First-principles data

- monoclinic hafnium oxide (P21/c, no. 14), defect pair of titanium at the hafnium position and an oxygen interstitial, charge -2, on the O site with 3 Hf at 2.04 to 2.14 Å, atom: Ti with 7 O at 1.88 to 2.41 Å, part of the defect: r2SCAN ΔSCF (remark: such values missed their lab check, which had only other elements) initial-state contribution to the Ti 2p core-level shift relative to substitutional Ti on the Hf site in charge state 0 -0.51 eV
- non-crystalline InGaZnO4, O atom (bonded to 2 In and 2 Zn; 3.14 Å from the defect) at interstitial H (charge +1; as a hydroxyl; nearest metals In at 2.5 Å, Ga at 2.5 Å, Zn at 2.5 Å, In at 2.5 Å and In at 3.0 Å): HSE06 on r2SCAN geometries (remark: such values missed their lab check; a learned potential made the glass) ¹⁷O C_Q -1.32 MHz